First-principles data

Formula, Functional, Remark, Result
junction between GaP and In0.3125Al0.6875P (substrate: Al0.25Ga0.75P(001)), HSE06 + spin-orbit coupling, -, conduction-band edge of In0.3125Al0.6875P above that of GaP -0.431 eV; valence-band edge of GaP above that of In0.3125Al0.6875P 0.226 eV; theoretical Eg(GaP) 2.20 eV; theoretical Eg(In0.3125Al0.6875P) 2.00 eV
"orthorhombic Ba3P4(110)/hexagonal ZnO(0001)B heterostructure, lattice match 3", r²SCAN+rVV10 with HSE06 band edges, -, valence-band edge of Ba3P4 above that of ZnO 2.39 eV; conduction-band edge of Ba3P4 above that of ZnO 0.941 eV
β-Ag2MoO4(111)/hexagonal MoSe2(0001) heterostructure, r²SCAN+rVV10 with HSE06 band edges, -, valence-band edge of Ag2MoO4 above that of MoSe2 -0.120 eV; conduction-band edge of Ag2MoO4 above that of MoSe2 1.97 eV
"cubic BaZrO3(110)/tetragonal ZnSnAs2(101) heterostructure, lattice match 3", r²SCAN+rVV10 with HSE06 band edges, -, valence-band edge of BaZrO3 above that of ZnSnAs2 -2.79 eV; conduction-band edge of BaZrO3 above that of ZnSnAs2 1.24 eV
hexagonal Si3N4(0001)/fluorite CaF2(111) heterostructure, r²SCAN+rVV10 with HSE06 band edges, -, valence-band edge of Si3N4 above that of CaF2 4.98 eV; conduction-band edge of Si3N4 above that of CaF2 1.28 eV
1L-GeBi2Te4/1L-In2Se3-down, r²SCAN+rVV10 with HSE06 band edges, this method failed a lab check: barrier for holes, valence-band edge of In2Se3-down above that of GeBi2Te4 -0.133 eV
rhombohedral Y2C(0001) on fcc Rh(111), r²SCAN+rVV10, -, work of interfacial separation 4.16 J m-2; shortest film–substrate distance 2.67 Å; ΔΦ (Y2C relative to Rh) -1.14 eV
amorphous SiO2/HfO2 with an oxide layer of 50% Gd and 50% Zr, r2SCAN meta-GGA, a learned potential made the glass, Δt (thickness added to the stack) 2.66 Å; energy per cation relative to the crystalline oxide 0.105 eV